Computed values

## Fm-3m VH2(111) on Pnma Ba3GeO(010)
r2SCAN+rVV10 results
remark: this method failed a lab check: work of separation
work of separation: 0.881 J/m2

## Ag₃PS₄(110)/AlN(101̄0) interface
r2SCAN+rVV10 results
work of separation: 1.17 J/m2
shortest interatomic distance across the interface: 2.16 angstrom
interface dipole potential: 0.294 eV

## Ni₃S₂(101̄1)/PdP₂O₆(210) interface
r2SCAN+rVV10 results
remark: this method failed a lab check: work of separation
work of separation: 1.12 J/m2

## Hf(101̄0)/AlGaN₂(010) [wurtzite (10-10)] interface, fit 3
r2SCAN+rVV10 results
remark: this method failed a lab check: work of separation
work of separation: 3.05 J/m2

## BeTe(110)/MoSe₂(0001) interface
r2SCAN+rVV10 with HSE06 band edges results
valence-band edge of the film above that of the substrate: -0.165 eV
conduction-band edge of the film above that of the substrate: 0.817 eV

## PbO/MoSeTe bilayer
HSE06 with r2SCAN's spin-orbit shift results
calculated bandgap of the bottom layer: 1.59 eV
calculated bandgap of the top layer: 3.56 eV

## Lu on Ge(111)
r2SCAN results
interfacial energy: -2.88 J/m2

## CdAs₂(110)/ScAlN₂(100) [wurtzite (11-20)] interface
r2SCAN+rVV10 results
work of separation: 1.11 J/m2
shortest interatomic distance across the interface: 2.13 angstrom
interface dipole potential: 0.890 eV

## I4/mmm VNi3(101) on F-43m CdSe(110)
r2SCAN+rVV10 with HSE06 band edges results
remark: this method failed a lab check: a barrier's change between two metals on one substrate
n-type Schottky barrier height: -0.305 eV
p-type Schottky barrier height: 1.70 eV

## PtO₂/HgI₂ bilayer
r2SCAN+rVV10 with HSE06 band edges results
remark: this method failed a lab check: barrier for holes
valence-band edge of the bottom layer above that of the top layer: 1.68 eV

## zinc-blende BN(110)/TiO₂(110) [P4₂/mnm] interface
r2SCAN+rVV10 results
work of separation: 0.383 J/m2
shortest interatomic distance across the interface: 1.49 angstrom
interface dipole potential: 0.760 eV

## monolayer GaTe/Ir(111) interface
r2SCAN+rVV10 results
rigid work of separation: 1.17 J/m2
interface distance d: 2.50 angstrom
contact work function: 5.63 eV
vacuum-level shift ΔE_vac upon sheet adsorption: -1.30 eV

## Pnma Ni2Si(101) on P-3m1 SrZn2P2(0001)
r2SCAN+rVV10 results
remark: this method failed a lab check: work of separation
work of separation: 1.88 J/m2

## Ag(111)/PbTi₃O₇(001) interface
r2SCAN+rVV10 results
shortest interatomic distance across the interface: 2.26 angstrom
interface dipole potential: -0.168 eV

## double-layer CrTe₂
r2SCAN+rVV10 results
normal stiffness per unit area: 88.4 GPa/nm
tangential interface stiffness (K_t): 22.0 GPa/nm
interlayer gap between outermost atomic planes: 3.00 angstrom

## FeAl₆(001) on Bi₂O₂S(110)
r2SCAN+rVV10 with HSE06 band edges results
remark: this method failed a lab check: a barrier's change between two metals on one substrate
n-type Schottky barrier height: -0.549 eV
p-type Schottky barrier height: 1.89 eV